Computed values

compound; symmetry; case; theory; cell volume per atom [Å³ per atom]
Ge4LaPd4Sr; P4/mmm; 1/1 SL; r²SCAN; 20
NaLiAl2S4; P3m1; 2 + 2 superlattice; SevenNet-l3i5 (machine-learned potential); 22
SSeSr; Cmme; 2/2 SL; r²SCAN; 29
PdPtSi2; Pmn21; 2/2 SL; GGA-PBEsol; 15